Zr₂Ti₅Ni₂Zn (space group P4/mbm) / r2SCAN / average Bader volume per Zr atom 19.1 Å³ / average Bader volume per Ti atom 13.4 Å³ / average Bader volume per Ni atom 20.7 Å³ / average Bader volume per Zn atom 22.2 Å³
NaAgTeSe₃ (space group P2₁/m) / r2SCAN+rVV10 / average Bader volume per Na atom 9.4 Å³ / average Bader volume per Ag atom 22.0 Å³ / average Bader volume per Te atom 22.7 Å³ / average Bader volume per Se atom 34.0 Å³
Pd₈SnSb₂ (space group Cm) / r2SCAN / average Bader volume per Pd atom 16.8 Å³ / average Bader volume per Sn atom 16.2 Å³ / average Bader volume per Sb atom 17.5 Å³
Mn₃AsO₈ (space group P6₃mc) / r2SCAN+U / average Bader volume per Mn atom 7.1 Å³ / average Bader volume per As atom 6.1 Å³ / average Bader volume per O atom 12.1 Å³